{"compound": "SrPtAl₆", "space_group": "#123", "system": "neutral point defect Srᵢ, 32-atom cell, from the pure elements", "method": "PBEsol", "defect formation enthalpy ΔH_f [eV]": 2.43}
{"compound": "VMo₂CrN₄ (112̄0) surface", "space_group": "#156", "system": "5.5 Å film", "method": "PBEsol", "surface energy per unit area [J/m²]": 2.80}